DFT results

silicon (Si), (Ge(Si) + N(i)) complex, charge 0, spin 1/2, about Cs symmetry, nucleus: Ge with 4 Si at 2.41 to 2.49 Å, part of the defect, 3.98 Å from the atom with the most spin
functional: DD-PBE0 on HSE06 geometries
N↑ − N↓ in the atom's Voronoi cell: 0.002 electrons

CsCl-type AuLu
functional: r2SCAN + Boltzmann transport with electron-phonon scattering
remark: this method missed its lab check
phonon-limited electrical resistivity at 295 K: 17.7 uOhm cm
EMFP at 295 K (ρλ product / phonon-limited resistivity): 6.22 nm

low-density SiO2 glass, one HCl molecule, lowest-energy site in one cell, centered 3.22 Å from the nearest atom of the pristine glass, shortest contact H–O 1.97 Å
functional: r2SCAN+rVV10
remark: not checked against measurements; the glass is a bond-switching model
insertion energy (from the gas phase, negative when bound): -0.45 eV
zero-point energy (ZPE) contribution to the energy of solution: 0.05 eV

amorphous phase of TaB2, spin-unpolarized
functional: r2SCAN meta-GGA
remark: not checked against measurements; a learned potential made the glass; rough, from one cell
bulk modulus: 250 GPa

an isolated pair of neutral K and Co atoms, lowest electronic state found, relative to the separate atoms
functional: scalar-relativistic PBE0
remark: not checked against measurements
interaction energy ΔE_int at 1.1 Å: 39.52 eV
interaction energy ΔE_int at 1.2 Å: 25.11 eV
interaction energy ΔE_int at 1.3 Å: 15.91 eV
interaction energy ΔE_int at 1.4 Å: 10.19 eV
interaction energy ΔE_int at 1.5 Å: 6.726 eV
interaction energy ΔE_int at 1.6 Å: 4.281 eV

fluorinated (-111) face of monoclinic-phase HfO2 carrying 18.3 fluorine atoms per square nanometer, In atom (in C2H6In; bonded to 2 C, and to 2 F of the surface) of reacted InMe3 (split into C2H6In (on F) and CH3 (on Hf)), at a coverage of 0.76/nm²
functional: HSE06 ΔSCF on r2SCAN+rVV10 geometries
remark: not checked against measurements; the surface is metastable, as it has a lower form; other products may be lower
core-level shift (CLS) of In 3d5/2 relative to indium coordinated by 3 C in a free trimethylindium molecule: 1.71 eV

Ru(PF3)4 adsorbed on Ru(0001) with an N precoverage of 3.8 nm⁻², cell cross-section 1.59 nm^2
functional: optB88-vdW//rev-vdW-DF2
remark: the same calculation in rev-vdW-DF2 missed its lab check on clean surfaces; an adsorbed state may be short-lived
formation energy ΔEf with respect to solid ruthenium and gaseous HF, PH3 and H2: -9.64 eV
shift in adsorption energy vs. the clean surface (positive if weaker): 0.45 eV

amorphous Al2O3 with 7.2 OH/nm², reaction O-[C4H12NSi]* + WCl5 → O-WCl4* + [C4H12NSi]Cl at a full inhibitor layer of bis(dimethylamino)dimethylsilane (bound by SiMe2(NMe2)2 + H* → SiC4H12N* + C2H7N; 1.8 per nm²), simulation cell cross-section 1.11 nm²
functional: HSE06-D3(BJ)//r2SCAN+rVV10
remark: not checked against measurements; one patch of a glass that a learned potential made; the slab has a lower form
reaction energy with the products still adsorbed, referenced to the separated reactants: -1.52 eV
overall reaction energy, separated reactants to separated products: -0.91 eV

AlMe2Cl adsorbed on amorphous Ta2O5 with 4.7 OH per nm², 0.79 intact molecules per nm²
functional: ωB97M-V//r2SCAN+rVV10
remark: not checked against measurements; one small patch, and a learned potential made the glass; counts from the monomer, though the vapour can be largely dimers; the surface is metastable, as it has a lower form
adsorption energy E_ads (negative = exothermic): -2.16 eV

Si in place of one Ru atom 0.2 Å below the Ru/Si-terminated CsCl-type RuSi(110) surface
functional: BEEF-vdW on rescaled rev-vdW-DF2 geometries
remark: the same calculation in rev-vdW-DF2 missed its lab check on pure metals
substitution energy of Si for Ru relative to bulk Si and bulk Ru: 1.85 eV
energy of segregation from the corresponding site 4.2 Å deep to this site (negative if favorable): -1.62 eV

In_Hf defect near the interface between amorphous HfO2 and the amorphous InGaZn4O7 beneath it, 0.7 Å from interface 1 in a-HfO2, coordinated by 5 O
functional: r2SCAN meta-GGA
remark: one site in one model; shallow levels aren't counted
preferred charge state for a Fermi level at the valence band top of amorphous InGaZn4O7: 1 e
stable charge state with the Fermi level at the conduction band minimum of a-InGaZn4O7: -1 e

one added water molecule (whole or as two hydroxyls) in amorphous In-Zn oxide (In:Zn = 1:1)
functional: HISS
remark: a learned potential made the glass; not checked against measurements, and a related check on crystals missed
standard deviation over sites beside voids of the energy as two hydroxyls less that as the whole molecule: 0.56 eV

the reaction CH2CH(CH2)O* + O* → CH2CH(CH)O* + OH* on Mo(321)
functional: harmonic transition-state theory on optB88-vdW//rev-vdW-DF2
remark: the same calculation in rev-vdW-DF2 missed its lab check on barriers
200 °C forward rate constant per site at unit coverages, log10(k/s⁻¹): -5.6
300 °C forward rate constant per site at unit coverages, log10(k/s⁻¹): -2.4
400 °C forward rate constant per site at unit coverages, log10(k/s⁻¹): -0.1
log10(k_rev/s⁻¹) at 300 °C, per site at unit coverages: 2.7

amorphous gallium zinc oxide with an atomic Ga:Zn ratio of 5:1, O atom (of a hydroxyl; neighbours Zn at 1.98 Å (which has 5 O), Ga at 2.11 Å (5 O), Ga at 2.18 Å (5 O); H at 0.969 Å; 0.97 Å from the defect) at interstitial H (charge +1; as a hydroxyl; nearest metals Ga at 2.4 Å, Zn at 2.4 Å, Ga at 2.6 Å, Ga at 3.1 Å and Ga at 3.2 Å)
functional: HSE06 ΔSCF on r2SCAN geometries
remark: a learned potential made the glass; without the cell's charged background, about 0.2 eV higher per unit of positive charge
O 1s binding energy relative to the average for oxygen in the defect-free film: 1.43 eV

monoclinic zirconia, (C(O) + V(O)) complex, charge -1, spin 1/2, on the O site with 4 Zr at a mean 2.21 Å and the O site with 3 Zr at a mean 2.09 Å, about C1 symmetry, nucleus: Zr with 7 O at 2.06 to 2.28 Å, 3.39 Å from the atom with the most spin
functional: r2SCAN on HSE06 geometries
remark: not checked against measurements
e²qQ/h (⁹¹Zr): -24.5 MHz

Aurivillius-phase strontium bismuth tantalate in Cmc21, point defect Ga(Bi)
functional: DD-RSH-CAM
remark: a charge may not be stable; a lower state may be missing
(0/2-) transition level above the valence band: 4.21 eV
(0/2-) transition level below the conduction band: 0.26 eV

zirconium monosilicide (ZrSi) in Cmcm, off-center Si on the Zr site
functional: PBEsol + defect scattering theory
remark: not checked against measurements
orientationally averaged specific residual resistivity (dilute limit): 34.6 μΩ cm per at.%

zinc-blende GeSi, (P(Si) + H(i)) complex, an ordered alloy, charge +1, spin 1/2, about C3v symmetry, nucleus: Ge with 4 Si at 2.39 to 2.40 Å, 3.62 Å from the atom with the most spin, mean of 3 alike
functional: PBEsol on HSE06 geometries
remark: this charge is never the stable one; the isotropic part lacks core polarization
⁷³Ge Fermi contact hyperfine interaction: -8.65 MHz
anisotropic ⁷³Ge hyperfine coupling constant b (A∥ = a + 2b): -1.03 MHz

isolated neutral Ru–Tl diatomic system, lowest electronic state found, head-on collision, vs. center-of-mass energy
functional: scalar-relativistic ωB97M-V
remark: not checked against measurements; lacks spin-orbit coupling, which matters here
turning-point distance for a collision energy of 1 eV: 2.088 Å
turning-point distance for a collision energy of 3 eV: 1.974 Å
turning-point distance for a collision energy of 10 eV: 1.771 Å
turning-point distance for a collision energy of 30 eV: 1.534 Å
turning-point distance for a collision energy of 100 eV: 1.248 Å

a-InGaZnO4 at a low density of 5.53 g/cm³, In atom (neighbours O at 2.06, 2.11, 2.17 and 2.18 Å; nearest metal Ga at 3.01 Å; 1.95 Å from the defect) at an O vacancy (charge +1; the missing O was bonded to 3 In; nearest metals In at 1.9 Å, In at 2.0 Å, In at 2.6 Å, Ga at 2.9 Å and In at 3.1 Å)
functional: LAK on r2SCAN geometries
remark: a learned potential made the glass; this form is never the stable one in HSE06
s-orbital spin population in the atom's PAW sphere: 0.049 electrons
α minus β p-electron population in the atom's PAW sphere: 0.051 electrons
d component of the site-projected spin magnetisation (PAW sphere): 0.012 electrons

gas-phase reaction NbF4(OMe) → NbF4 + OMe
functional: PBE0-D3(BJ)
remark: not checked against measurements
bond dissociation enthalpy (BDE) at 298 K: 363.2 kJ mol⁻¹
reaction entropy change at 298 K, 1 bar: 175 J/(mol K)

4H-silicon carbide in P63mc, point defect Fe(Si), energetically preferred configuration in each charge state
functional: HSE06 hybrid DFT
remark: not checked against measurements
thermodynamic transition level ε(0/-1) relative to the valence band maximum at a hydrostatic volumetric strain of -1.5%: 0.991 eV
thermodynamic transition level ε(0/-1) relative to the valence band maximum at a hydrostatic volumetric strain of +1.5%: 0.928 eV
thermodynamic transition level ε(0/-1) relative to the valence band maximum under -2% biaxial strain in the (001) plane: 1.032 eV
thermodynamic transition level ε(0/-1) relative to the valence band maximum under +2% biaxial strain in the (001) plane: 0.736 eV
Fermi level above EV at which the stable charge state changes between 0 and -1, for the lowest-energy defect orientation at -1% strain under uniaxial stress along [100]: 0.973 eV
Fermi level above EV at which the stable charge state changes between 0 and -1, for the lowest-energy defect orientation at +1% strain under uniaxial stress along [100]: 0.943 eV

gas-phase reaction V(NtBu)Et3 → V(NtBu)Et2 + Et
functional: a collision-limit estimate on r2SCAN-D4//PBE0-D3(BJ)
remark: not checked against measurements
log10 of the upper-bound first-order rate constant (s⁻¹) in the high-pressure limit at 200 °C: -4.1
log10 of the upper-bound first-order rate constant (s⁻¹) in the high-pressure limit at 300 °C: 0.0
log10 of the upper-bound first-order rate constant (s⁻¹) in the high-pressure limit at 400 °C: 2.9

dissociative electron capture by gaseous CuFCl to give CuF⁻ and atomic chlorine
functional: PBE0-D3(BJ)//ωB97X-D3(BJ)
remark: not checked against measurements
0 K thermochemical limit for the reaction: 1.70 eV